Simulation summary

gas-phase dissociative electron attachment e⁻ + GeCl2(NEtMe) → GeCl(NEtMe) + Cl⁻ by CCSD(T)//ωB97X-D3(BJ) (remark: not checked against measurements) → thermochemical threshold energy at 0 K -1.63 eV
the gas-phase dissociative electron attachment e⁻ + CrO2(OH)(OtBu) → CrO2(OH) + OtBu⁻ by ωB97M-V//ωB97X-D3(BJ) (remark: not checked against measurements; the double hybrid and the other functionals disagree) → thermochemical threshold energy at 0 K 1.14 eV